Computed values

Formula, Space group, System, Theory, Electron affinity (EA) [eV]
(101) AlGaAg₂Se₄ surface, "I-4, No. 82", "Ag-terminated, with Se, Ag, Se and Al beneath, from the bulk band edges", HSE06 hybrid DFT, 4.11